RuCr3Mo2Mn2 [Pmmm], under an applied pressure of 6 GPa / PBEsol+DMFT / max. long-lived d moment (PM state): 2.684 μB / largest instantaneous d-shell moment m_inst: 3.096 μB
Co2Hf3Ge4 [C2/m] / PBEsol+DMFT / max. long-lived d moment (PM state): 0.254 μB / largest instantaneous d-shell moment m_inst: 1.390 μB / effective mass enhancement: 1.316
OsMnBaO6 [P312] / PBEsol+DMFT / max. long-lived d moment (PM state): 2.846 μB / largest instantaneous d-shell moment m_inst: 3.081 μB
corundum-type V2O3, (11-20) in-plane biaxial strain of +0.5% / PBEsol+DMFT / max. long-lived d moment (PM state): 1.622 μB / largest instantaneous d-shell moment m_inst: 2.061 μB / effective mass enhancement: 4.862
RhRb3O4 [I4/mmm] / PBEsol+DMFT (remark: doubtful: the differences between the cells may be largely numerical noise or rounding) / max. long-lived d moment (PM state): 0.477 μB
Zn3CoLa [Pm-3m], under an applied pressure of 5 GPa / PBEsol+DMFT / max. long-lived d moment (PM state): 0.247 μB / largest instantaneous d-shell moment m_inst: 1.307 μB / effective mass enhancement: 1.250
K2NiF4-type MoSr2O4, +2.4% [110]/[001] shear strain / PBEsol+DMFT / max. long-lived d moment (PM state): 0.847 μB / largest instantaneous d-shell moment m_inst: 1.847 μB / effective mass enhancement: 2.013
Ni2SiO4 [Fd-3m], -1% [111] uniaxial strain / PBEsol+DMFT / max. long-lived d moment (PM state): 1.878 μB / largest instantaneous d-shell moment m_inst: 1.910 μB